Compound; Symmetry; Case; Functional; Remark; Result
interstitial H near the interface of Al2O3 on Al0.25Ga0.75N(0001); -; 5.1 Å into the amorphous Al2O3 from interface 1, the Ga face, (0001), of Al0.25Ga0.75N against Al2O3, bonded to 1 O at charge +1, bonded to 2 Al at charge -1; HSE06; "one site in one model; shallow levels aren't counted; its depth differs with its charge"; "energetically favoured charge state with EF at the top of the Al0.25Ga0.75N valence band 1 e; lowest-energy charge state with the Fermi level at the Al0.25Ga0.75N CBM -1 e"
amorphous oxide of In and Ga in the atomic ratio 1:1; -; "O atom (bonded to 2 In and 1 Ga; 2.73 Å from the defect) at two interstitial H from a split H2 (charge 0; as one H on metal and a hydroxyl; the metals nearest to either H are In at 1.8 Å, Ga at 2.3 Å, In at 2.7 Å, In at 2.7 Å and In at 2.8 Å)"; LAK on r2SCAN geometries; "such values missed their lab check; a learned potential made the glass; the sign means little, as η is near 1"; oxygen-17 quadrupolar coupling C_Q 3.93 MHz
amorphous oxide of Ga and Zn in the atomic ratio 2:1; -; "O atom (bonded to 2 Ga and 1 Zn; 3.09 Å from the defect) at an O vacancy (charge 0; the missing O was bonded to 2 Ga and 1 Zn; nearest metals Ga at 1.4 Å, Ga at 1.7 Å, Zn at 2.3 Å, Ga at 3.1 Å and Ga at 3.1 Å)"; HSE06 on r2SCAN geometries; "such values missed their lab check; a learned potential made the glass"; oxygen-17 quadrupolar coupling C_Q 5.54 MHz
SiMe3Cl adsorbed on 4H-SiC(000-1), with one H on each top C atom; -; non-dissociative adsorption, θ = 1.02 nm⁻²; RPBE-D3//r2SCAN+rVV10; not checked against measurements; adsorption energy E_ads (negative = exothermic) -0.42 eV
SiH2Cl2* → SiH2Cl* + Cl* on the Si-terminated Mo3Si(110) surface with 3.0 CO/nm² preadsorbed; -; supercell area of 1.35 nm²; r2SCAN+rVV10//rev-vdW-DF2; "the same calculation in rev-vdW-DF2 missed its lab check on clean surfaces' barriers; an adsorbed state may be short-lived; it may split as it lands"; forward activation barrier from the adsorbed reactant 0.31 eV
planar-constrained hexagonal h-AlN with 16.7% of the cations replaced by Mg and 16.7% by Si; -; in-plane lattice fixed to that of wurtzite (0001) at -1% biaxial strain, one Al32Mg8Si8N48 special quasirandom structure; HSE06 on r2SCAN+rVV10 geometries; this method missed its lab check; computed band-gap energy (counting any defect levels) 4.34 eV
CH2OH adsorbed on Rh(211) precovered with 1.7 hfac per nm²; -; 1.78 nm² cell, hfac: hexafluoroacetylacetonate; rev-vdW-DF2; "the layer has a lower arrangement that the search missed; the search may have missed a lower arrangement of the layer"; "shortest interfacial C–Rh bond, adsorbate C to surface Rh 2.04 angstrom; shortest interfacial O–Rh bond, adsorbate O to surface Rh 2.18 angstrom; adsorbate C–H bond length 1.10 angstrom; adsorbate C–O bond length 1.45 angstrom; adsorbate O–H bond length 0.98 angstrom"
paratellurite (tellurium dioxide); -; substitutional vanadium on the Te site; HSE06; this method missed its lab check on levels; spectral width of the emission at room temperature (h⁺ capture, initial q = -1) 0.78 eV
rhombohedral Al2O3 (alumina); R-3c; (10-11) surface, corundum-type structure, 15.7 Å slab, with a stepped cut in a cell of 5.13 × 8.46 Å at 95°, for the Al atom 0.63 Å below the outermost atom; r2SCAN; -; "partial charge from Bader analysis 2.48 e; shortest aluminum-oxygen distance 1.702 angstrom"
InGaZnO4 (amorphous, low density, 4.75 g/cm³); -; "O atom (bonded to 2 Ga and 1 Zn; 3.59 Å from the defect) at interstitial H (charge -1; as a hydroxyl; nearest metals Zn at 2.6 Å, Zn at 2.7 Å, In at 3.0 Å, Ga at 3.5 Å and In at 3.8 Å)"; HSE06 on r2SCAN geometries; "such values missed their lab check; a learned potential made the glass; the structure isn't a minimum in HSE06; metals trap two of the electrons, and in HSE06 such forms are almost never as stable as charge +1; includes a lasting rearrangement of the glass"; oxygen-17 quadrupolar coupling C_Q 5.87 MHz
Ge(110), with one H on each top Ge atom, after adsorbing 2.9 H per nm²; -; 1.36 nm² cell; r2SCAN+rVV10; a rebuilt layer, which a real surface needn't reach; "avg. Ge-Ge back bond length, surface before modification, intact bonds, surface Ge with 1 added H 2.441 angstrom; mean d(Ge–Ge) of intact back bonds, post-modification, surface Ge with 1 added H 2.437 angstrom"
SiH3SiH2SiH2–H bond-breaking step Si3H8* → SiH3SiH2SiH2* + H* on Si-terminated t-MoSi2(112) with 1.8 C6H6 nm⁻² preadsorbed; -; supercell area of 1.65 nm²; optB88-vdW//rev-vdW-DF2; "the same calculation in rev-vdW-DF2 missed its lab check on clean surfaces' barriers; any barrier to entering the layer is left out"; apparent activation barrier, referenced to the gas-phase reactant -0.01 eV
the aqueous reaction H2O + Sn(OH)3(NHSnF3) → Sn(OH)3(NH2) + SnF3(OH); -; undissociated molecules at 1 mol/L in pure water, no explicit solvent; r2SCAN-D4/SMD//B3LYP-D4; checked against only a few measurements; Gibbs free energy change for the reaction at 25 °C -12.0 kJ/mol
reaction Cu(P(CH3)3)(acac)* + O* → Cu(P(CH3)3)* + CH3C(O)2CHC(CH3)O* on Cu(111); -; acac: acetylacetonate; rev-vdW-DF2; "the saddle is only one stage's, and another may be higher; DFT didn't follow the whole path"; "stretched Cu-O bond length in the TS geometry (bond breaking) 2.57 angstrom; carbon-oxygen distance in the activated complex (bond being formed) 1.42 angstrom; magnitude of the TS imaginary frequency with the slab atoms held fixed 41 cm-1; Q_ads^TS (Bader, net) -1.23 e; change in forward activation energy on including zero-point energy 0.00 eV"
Q³ α-cristobalite SiO2(101) surface (4.9 SiOH nm⁻²); -; "band of the rock of CH3 bonded to N (the higher in wavenumber of 2 such; 3 modes per cell) at the reacting site after the step Hf-O-H* + Zr(NMe2)4 → Hf-O-Zr(NMe2)3* + HNMe2 (earlier: HfCl4 binds at O-H and loses Cl as HCl, then H2O replaces the grafted group's Cl with OH, releasing HCl (three times)), 1.6 nm² surface cell"; r2SCAN+rVV10; "not checked against measurements; the product may have lower forms"; surface-normal component of the infrared intensity per cell 30 km/mol
wurtzite AlN(0001) slab between two HfN(110) contacts held at equal potential; -; 8-cation-layer monodomain film, abrupt interfaces, NaCl-type HfN strained to match; r2SCAN+rVV10; not checked against measurements; film-center-to-bulk ratio of out-of-plane polarization 97 %